GGA-PBEsol run on lutetium(III) oxide (Lu2O3) (#63), -3% biaxial strain in the (010) plane, other dimensions held finished: calculated smallest direct gap = 2.172 eV [expt.: unstrained Lu2O3 (Ia-3): band gap 5.5 eV]
HSE run on Be6CdHgS8 (#216) finished: enthalpy of formation = -0.89 eV atom⁻¹